We ran ωB97M-V//PBE0-D3(BJ) on the gas-phase reaction [Zn(SiH3)2]2 → 2 Zn(SiH3)2 (remark: not checked against measurements) and found that its ΔG (298 K, 1 bar) is -12 kJ mol⁻¹.
When the gas-phase reaction GaH2Me → GaH + CH4 is calculated with ωB97M-V//PBE0-D3(BJ) (remark: not checked against measurements), the ΔG (298 K, 1 bar) is 11 kJ mol⁻¹, the ΔG (500 K, 1 bar) is -12 kJ mol⁻¹ and the ΔG (700 K, 1 bar) is -33 kJ mol⁻¹.